When Cs2LiYI6 (Fm-3m) (+2% uniaxial strain along [110], other dimensions held) is calculated with PBEsol, the strain energy per atom is 1.252 meV/atom and the uniaxial stress (+ tensile, − compressive) is 0.498 GPa.

When Ca2Ga2O5 (calcium gallium oxide) (Ima2, orthorhombic) is calculated with r2SCAN, the longest center-to-vertex distance in the Ga coordination polyhedron is 2.104 Å.

We ran LDA on CrW2Se4Te2 (P3m1, trigonal) and found that its theoretical smallest valence-to-conduction band gap at the same k-point is 0.661 eV.

When Mn5B2Si (I4/mcm, tetragonal) is calculated with SCAN+rVV10, the density of states N(E) averaged over approximately E_F ± 0.4 eV is 0.499 states/eV per atom, the spin polarisation of the electronic states near the Fermi level is 39.04 % and the largest local spin magnetic moment μ_spin is 2.357 Bohr magnetons.

When PbS (cubic, Fm-3m) is measured, the density is 7500 kg/m³ (299 K). We ran r²SCAN+rVV10 on lead sulfide (I4/mmm, tetragonal) and found that its theoretical density is 7.565 g/cm³, its mean NN distance is 2.971 Å, its cell parameter a is 4.204 Å, its c-axis length is 5.942 Å and its mean bond length between the Pb site and its 5 nearest neighbours is 2.972 Å.

When In2BiS4 (indium bismuth sulfide) (Imma, orthorhombic) (+3% uniaxial strain along [010]) is calculated with r2SCAN, the cell parameter a is 7.853 Å, the lattice parameter b is 8.347 Å, the c-axis length is 11.12 Å, the theoretical density is 5.164 g/cm³, the mean NN distance is 2.649 Å and the shortest S–neighbor distance in the first coordination shell is 2.589 Å.

When ordered KTa0.5Nb0.5O3 (Cm, monoclinic) is calculated with r2SCAN, the cell parameter a is 5.674 Å, the lattice parameter b is 5.664 Å, the c-axis length is 7.995 Å, the theoretical density is 5.792 g/cm³, the mean NN distance is 2.089 Å and the cell angle beta (conventional cell) is 90.08 °.

We ran LDA on C8H5BrN2O6 (P-1, triclinic) (remark: doubtful) and found that its hole conductivity effective mass (directional harmonic mean) is 5.980 m_e.

When CaSnO2 (calcium tin oxide) (Pmmn, orthorhombic) is calculated with sX-LDA, the theoretical E_gap is 0.84 eV.

When gadolinium ditelluride (P4/nmm, tetragonal) is calculated with PBEsol, the spin polarisation of the electronic states near the Fermi level is -72.38 % and the largest local spin magnetic moment μ_spin is 6.729 Bohr magnetons.

We ran r2SCAN on MgHfPtZn (P42/mmc) (+2.4% biaxial strain in the (001) plane) and found that its density of states N(E) averaged over approximately E_F ± 0.2 eV is 0.407 states/eV per atom, its strain energy per atom is 6.602 meV/atom and its half-trace of the in-plane stress tensor (compression negative) is 2.072 GPa.

We ran SevenNet-l3i5 (machine-learned potential) on Fe6Ga2N (iron gallium nitride) (P4/mmm, tetragonal) (+0.8% biaxial strain in the (001) plane) and found that its strain energy per atom is 0.827 meV/atom and its half-trace of the in-plane stress tensor (compression negative) is 1.462 GPa.

We ran LDA on Al3PAs2 (I-4m2, tetragonal) (remark: without LO-TO splitting) and found that its top zone-centre optical mode is 433 cm^-1.

When MnNiSn (Cmcm) is calculated with PET-OMat-S (machine-learned potential), the mean atomic volume is 15.2 Å^3/atom.

When ordered CoGa0.8Al0.2 (P4/mmm, tetragonal) (+0.75% uniaxial strain along [110]) is calculated with r2SCAN, the average strain perpendicular to the loading direction is -0.196 %.

When Sr2ZrPt3Sb4 (strontium zirconium platinum antimonide) (P-4m2, tetragonal) (-1.2% biaxial strain in the (001) plane) is calculated with r2SCAN, the mean atomic volume is 24.1 Å^3/atom.

We ran PBEsol on CdMg3Zn4Se8 (P3m1) and found that its hole conductivity effective mass (directional harmonic mean) is 0.421 m_e.

When VZr2SSe5 (P3m1, trigonal) is calculated with TM (remark: doubtful: it includes the strain energy of another functional's geometry), the ΔE_f is -1.15 eV per atom.

When Na2BeGeO4 (I-4, tetragonal) is calculated with LDA, the theoretical E_gap is 3.89 eV.

We ran r2SCAN on Pd3RuGe2Si2 (P4mm, tetragonal) (+1.5% biaxial strain in the (001) plane) and found that its magnetic moment is 0.07 μB per atom.

We ran LDA on C6H8FNO2 (P41) and found that its theoretical smallest valence-to-conduction band gap at the same k-point is 5.075 eV.

We ran PBEsol on AuRhSe2 (gold rhodium selenide) (P6_3/mmc, hexagonal) and found that its ΔE_f is -0.24 eV per atom.

We ran rev-vdW-DF2 on Ca2Al2S5 (calcium aluminum sulfide) (P-3m1, trigonal) and found that its frequency of the lowest Γ-point optical mode (negative values denote imaginary frequencies) is 54.24 cm^-1.

We ran SevenNet-l3i5 (machine-learned potential) on Co6NiSn2Si2 (cobalt nickel tin silicide) (P3m1, trigonal) (remark: without LO-TO splitting) and found that its top zone-centre optical mode is 434 cm^-1.